At the DFT (PBE) level, delta-Ni2Al3 (P-3m1) shows a density of 4.745 g/cm³, a mean distance to the nearest neighbour of 2.446 Å, a lattice constant a of 4.039 Å, a lattice constant c of 4.914 Å and a mean distance from the Al site to its first shell of neighbours of 2.629 Å. Experimentally, it has a density of 4.76 g/cm³ (hexagonal) and a = 4.036, c = 4.9 Å (Ni2Al3 type).

At the r2SCAN meta-GGA level, CdZn2Se3 (P3m1) (P3m1 site ordering, fraction of unlike pairs = 17%) shows an energy relative to the P3m1 order with 33% unlike pairs of -0.241 meV/atom.